Computed values

- ordered Mg2Sn0.5Si0.5O4 (F-43m, No. 216), substitutional cadmium on the magnesium site (Cd_Mg), 1 in 8: DFT-PBE substitutional energy 4.10 eV
- WIr3O8 (Immm), Bi substituting for Ir (site 1 of 2), 1 in 6: DFT (LDA) (remark: doubtful: it includes the strain energy of another functional's geometry) substitutional energy -0.25 eV